DFT results

[HISS] triclinic NiCoRu2Sr4Si4 (P1): DOS within ~0.4 eV of EF = 0.430 states/eV per atom
[DFT (r2SCAN)] Co2RuNiCu3 (Fmm2), I4mm order with 0% unlike pairs: DOS within ~0.4 eV of EF = 0.754 states/eV per atom, spin polarization around the Fermi energy = -23.87 %, largest on-site spin moment = 1.907 μ_B
[AM05] Ni3P (I-4), +2.4% uniaxial strain along [001]: DOS within ~0.4 eV of EF = 0.647 states/eV per atom
[hybrid DFT (HSE06)] NiAg (Pmma), spins alternating (100) planes: DOS within ~0.4 eV of EF = 0.254 states/eV per atom, largest on-site spin moment = 0.955 μ_B
[HSE12] trigonal MoW2NbS8 (P3m1), under uniaxial strain of -2.4% in the [1-100] direction: DOS within ~0.4 eV of EF = 0.154 states/eV per atom
[BLYP] rhombohedral Al2Ga4N3AsP2 (R3), +0.8% (0001) biaxial strain: DOS within ~0.4 eV of EF = 0.078 states/eV per atom
[DFT (PBEsol)] orthorhombic CdPrCsSe3 (Cmcm), -3% (001) biaxial strain: DOS within ~0.4 eV of EF = 0.936 states/eV per atom, spin polarization around the Fermi energy = 99.99 %, largest on-site spin moment = 2.027 μ_B, average in-plane stress (tensile positive) = -1.794 GPa
[SOGGA] triclinic Au3AgO4 (P1): DOS within ~0.4 eV of EF = 0.252 states/eV per atom
[DFT (r2SCAN)] tetragonal NiFe2Hf3 (I4/mmm), I4/mmm-ordered, unlike-pair fraction 56%: DOS within ~0.4 eV of EF = 0.653 states/eV per atom, energy relative to the ordered P4/mmm structure = 2.020 meV/atom
[DFT (r2SCAN)] monoclinic Bi2In8Ag (C2/m), -3.6% (100) biaxial strain: DOS within ~0.4 eV of EF = 0.441 states/eV per atom
[r2SCAN+D3(BJ)] trigonal W3NbS3Se5 (P3m1), -1% (0001) biaxial strain: DOS within ~0.4 eV of EF = 0.251 states/eV per atom, strain energy per atom = 3.424 meV/atom, average in-plane stress (tensile positive) = -2.612 GPa
[DFT (LDA)] trigonal Re2W2S5Te3 (P3m1), +1% (0001) biaxial strain: DOS within ~0.4 eV of EF = 0.379 states/eV per atom